Simulation summary

Ba2BiHgSb [Cmc2_1, no. 36], (100)-oriented surface, 4.9 Å slab
functional: SG4
calculated lowest direct band-gap energy E_dir: 0.984 eV

Zr-Sn compound Zr2Sn [I4/mcm, no. 140], (101)-oriented surface, 8.7 Å slab
functional: HSE06
calculated energy gap: 0.00 eV

Zr2AuGe2 (zirconium gold germanide) [P4/mbm, no. 127]
functional: r²SCAN
length of lattice vector a: 6.867 Å
lattice parameter c: 3.904 Å

Ti2MnCo6As6 [R-3]
functional: r²SCAN
D(E) averaged from about 0.4 eV below to about 0.4 eV above E_F: 0.615 states/eV per atom
near-E_F spin polarization: -6.39 %
maximum local spin moment: 4.033 μ_B
formation energy referenced to the P-3m1 phases of TiCo2As2 and MnCo2As2: -6.828 meV atom⁻¹

TaTiNb5Pd [Immm]
functional: r2SCAN-L
remark: doubtful: it includes the strain energy of another functional's geometry
formation energy referenced to the I4/mmm phases of Ta2Nb5Pd and Ti2Nb5Pd: 0.803 meV atom⁻¹

Sr2Ni3 [P-3m1], (10-10) surface, 7.0 Å film
functional: r²SCAN
mean distance to the closest neighbouring atom: 2.516 Å
geometric slab thickness excluding atomic radii: 5.569 Å
smallest interatomic separation: 2.338 Å

YAgS2 (yttrium silver sulfide) [C2, no. 5], (100)-oriented surface, 13.3 Å slab
functional: HISS
E_vac − E_CBM: 4.02 eV

HfVO4 (hafnium vanadium oxide) [P2_1/c, no. 14]
functional: r²SCAN
net spin moment: 0.17 μB/atom

Mg-Ir-Ag compound Mg6Ir2Ag [P-3m1, no. 164]
functional: r2SCAN+SOC
remark: doubtful: it includes the strain energy of another functional's geometry
E_form: -0.26 eV/atom

Hf4Se7Te [P3m1]
functional: LDA
remark: doubtful: it includes the strain energy of another functional's geometry
E_form: -1.25 eV/atom

Ag3SiTe4 [I-42m, no. 121], (100)-oriented surface, 9.2 Å slab
functional: PBEsol
remark: doubtful: the cells may differ in a second way, such as a distortion that only some of them made, so their differences needn't come from the stated change
E_surf: 0.36 J/m^2

TlSe-type InGaTe2 [I4/mcm], (100) surface, 16.5 Å film
functional: r²SCAN
mean distance to the closest neighbouring atom: 2.832 Å
geometric slab thickness excluding atomic radii: 15.61 Å
smallest interatomic separation: 2.617 Å